DFT results

revTPSS predicts that Fe3Ni (Immm) (on the lattice of Fe3Pt) has a net spin moment of 2.25 μB per atom.

DFT-PBEsol gives hexagonal Ni₇Sn (P6̄m2) ((0001)-plane biaxial strain: -3.6%, cell clamped out of plane) a net spin moment of 0.23 μB per atom.

SCAN+rVV10 gives MoO2 (Pa-3) (on the lattice of RuO2) a net spin moment of 0.66 μB per atom.

MGGAC predicts that Co3PdNi4 (C2/m) (+2% biaxial strain in the (100) plane) (remark: doubtful: the run may have ended in a false, metastable or unconverged electronic or spin state) has a net spin moment of 1.13 μB per atom.

TM predicts that TlPrS2 (R-3m) (on the lattice of KPrS2) has a net spin moment of 0.50 μB per atom.

DFT-HSE06 gives AuCu3-type UIn₃ a net spin moment of 0.00 μB per atom.

DFT-PBEsol predicts that tetragonal Fe₃GaZn₂ (P4/mmm) (remark: doubtful) has a net spin moment of 0.98 μB per atom.

DFT-PBEsol predicts that trigonal Co₃Ni₅Si₄ (P3m1) (using the Co₃Ni₅Ge₄ cell parameters) (remark: doubtful) has a net spin moment of 0.04 μB per atom.

SOGGA gives orthorhombic Fe₂Pd₃Pt₂Ni (Amm2) (-3% axial strain in the [010] direction) a net spin moment of 0.96 μB per atom.

DFT (LDA) predicts that hexagonal Co₄NiCu (P6̄) has a net spin moment of 1.14 μB per atom.

DFT-PBEsol predicts that MgCo4Zn3 (P4/mmm) has a net spin moment of 0.57 μB per atom.

DFT-r2SCAN predicts that tetragonal ZrNb₂Mn₃ (I4/mmm) has a net spin moment of 0.05 μB per atom.

AM05 predicts that monoclinic FeMnS₃ (P2₁/m) has a net spin moment of 0.68 μB per atom.

TPSS gives CsCl-type TiCo a net spin moment of 0.45 μB per atom.

DFT-PBEsol predicts that VPd2Au (Cmcm) (remark: not the ground state) has a net spin moment of 0.39 μB per atom.

HSE12 predicts that tetragonal BaMn₂Al₂ (I4/mmm) has a net spin moment of 0.00 μB per atom.

DFT (LDA) predicts that CrGa (Fd-3m) (on the lattice of CrAl) has a net spin moment of 0.00 μB per atom.

DFT-HSE06 predicts that Cr3MnSe8 (R-3m) has a net spin moment of 0.85 μB per atom.

optPBE-vdW gives cubic TiIrCoPt (F4̄3m) a net spin moment of 0.38 μB per atom.

HSE12s predicts that rhombohedral ScNiO₃ (R3c) has a net spin moment of 0.20 μB per atom.

DFT-HSE06 predicts that rhombohedral MgFeCl₆ (R3̄) (magnetic moments reversed on every other (101̄1) plane) has a net spin moment of 0.00 μB per atom.

DFT-r2SCAN gives orthorhombic RuFeCu₄ (Pmmm) a net spin moment of 0.56 μB per atom.

BEEF-vdW predicts that tetragonal VCrPt₆ (P4/mmm) (-1.5% equibiaxial strain in (001)) has a net spin moment of 0.50 μB per atom.

DFT-r2SCAN gives SrMnP (P4/nmm) (at 4.5 GPa) a net spin moment of 0.65 μB per atom.